formula	symmetry	functional	remark	formation energy from the elements [eV per atom]
rhombohedral ScGe2BiTe5	#160	MS-PBEl	doubtful: it includes the strain energy of another functional's geometry	-0.41
tetragonal Nb2Ru3Al	#123	MS0	doubtful: it includes the strain energy of another functional's geometry	-0.54
monoclinic TaNbO5	#8	OFR2	doubtful: it relaxed to a cell whose proportions differ from the given one's by over 8%	-2.69
Au7Cd3	C2/m	N12	-	-0.14
tetragonal La2Ir2Pt2P3	#119	SOGGA	doubtful: it includes the strain energy of another functional's geometry	-1.17
monoclinic La2AgAuSi2	#12	MS1	doubtful: it includes the strain energy of another functional's geometry	-0.71
orthorhombic CoPt3	#47	LDA	doubtful: it includes the strain energy of another functional's geometry	0.01
Ca4RhAg3	R-3m	PBEsol	-	-0.29